Mg2CoSn (P63/mmc) / MVS / DOS near E_F (about ±0.2 eV) 0.528 states/eV per atom